Computed values

According to RPBE, bcc Mo Σ3(111)[1-10] STGB (interstitial H at the boundary) (one H atom per 0.17 nm² of boundary, pulled along its normal at 0 K with the lateral lattice held, 30-site bicrystal 4.5 Å across at its narrowest with boundaries 14 Å apart, strain counted from the clean bicrystal's length, tension positive) (remark: not fully relaxed) has a σ_n at ε = 17.25% of 20.8 GPa and a σ_n at ε = 18% of 18.4 GPa.